Computed values

When a surface Zr atom (bonded to 6 O, and to F of the adsorbate; 0.9 Å below the adsorbate-free surface's top heavy atom; one of 3 alike) beside reacted SF4 (split into F3S (on O and Zr) and F (on Zr)) on clean monoclinic ZrO2(-111) surface (θ = 0.75 nm⁻²) is calculated with PBEsol ΔSCF on r²SCAN+rVV10 geometries (remark: its lab check passed, but had no case like this; other products may be lower; less sure for a transition metal in a compound), the Zr 3d5/2 BE shift from the substrate signal is 0.09 eV.